Task: estimate the DFT (r2SCAN) result for CaSb2O4 (C2/m, #12).
Answer: formation energy -2.02 eV/atom

Q: What does DFT (r2SCAN) give for NaCu3S8 (R-3)?
A: The formation energy is -0.26 eV/atom.

Q: What does r²SCAN+U give for bismuth manganese titanium oxide (Bi2MnTiO6) (P1, #1)?
A: The formation energy is -2.08 eV/atom.

Q: What does r²SCANh give for LaNF2 (Immm, #71)?
A: The formation energy is -3.08 eV/atom.

Q: What does DFT-PBEsol give for tantalum rhodium gallium germanide (TaRh2GaGe4) (P-4n2, #118)?
A: The formation energy is -0.35 eV/atom.

Q: What does DFT (r2SCAN) give for Pd3Ag2Au3 (I-4m2)?
A: The formation energy is -0.12 eV/atom.

Q: What does DFT (r2SCAN) give for KCaCrO4F (Pna21, #33)?
A: The formation energy is -2.63 eV/atom.

Q: What does r²SCAN+rVV10 give for Sn(C2H6)(HF)2F2·2H2O (P1, #1)?
A: The formation energy is -1.04 eV/atom.

Q: What does DFT (r2SCAN) give for Pd3CuZn5 intermetallic (C2/m, #12) (non-spin-polarized)?
A: The formation energy is -0.42 eV/atom.

Task: estimate the DFT (r2SCAN) result for InSbTeSe2 (R3m, #160).
Answer: formation energy -0.43 eV/atom

Q: What does DFT (r2SCAN) give for rubidium potassium magnesium chloride (RbKMgCl4) (Pnma, #62)?
A: The formation energy is -2.20 eV/atom.

Q: What does r²SCAN+U+rVV10 give for Ca2Co2O5 (Pnma)?
A: The formation energy is -2.12 eV/atom.

Task: estimate the hybrid DFT (HSE06) result for MoTeSe (Pbca, #61).
Answer: formation energy -0.54 eV/atom

Task: estimate the DFT (r2SCAN) result for Hf2N2Te (Immm, #71).
Answer: formation energy -1.64 eV/atom

Task: estimate the DFT (r2SCAN) result for copper germanide (Cu7Ge) (Pmn21, #31).
Answer: formation energy 0.00 eV/atom

Task: estimate the DFT (r2SCAN) result for HgAlSbTe (Pmm2).
Answer: formation energy -0.21 eV/atom